First-principles data

Task: estimate the scalar-relativistic r2SCAN result for the carbon–mercury neutral-atom pair in isolation (lowest state found, V(r)/(Z_1Z_2e²/4πε_0r)) (remark: not checked against measurements).
Answer: V(r)/[Z₁Z₂e²/(4πε₀r)] at a separation of 0.2 Å 0.219, V(r)/[Z₁Z₂e²/(4πε₀r)] at a separation of 0.25 Å 0.170, V(r)/[Z₁Z₂e²/(4πε₀r)] at a separation of 0.3 Å 0.133, V(r)/[Z₁Z₂e²/(4πε₀r)] at a separation of 0.35 Å 0.105, V(r)/[Z₁Z₂e²/(4πε₀r)] at a separation of 0.4 Å 0.0839 and V(r)/[Z₁Z₂e²/(4πε₀r)] at a separation of 0.45 Å 0.0681

Q: What does scalar-relativistic r2SCAN give for the hydrogen–lanthanum neutral-atom pair in isolation (lowest state found, V(r)/(Z_1Z_2e²/4πε_0r)) (remark: not checked against measurements)?
A: The V(r)/[Z₁Z₂e²/(4πε₀r)] at a separation of 0.05 Å is 0.643, the V(r)/[Z₁Z₂e²/(4πε₀r)] at a separation of 0.07 Å is 0.561, the V(r)/[Z₁Z₂e²/(4πε₀r)] at a separation of 0.1 Å is 0.465, the V(r)/[Z₁Z₂e²/(4πε₀r)] at a separation of 0.125 Å is 0.404, the V(r)/[Z₁Z₂e²/(4πε₀r)] at a separation of 0.15 Å is 0.356 and the V(r)/[Z₁Z₂e²/(4πε₀r)] at a separation of 0.2 Å is 0.284.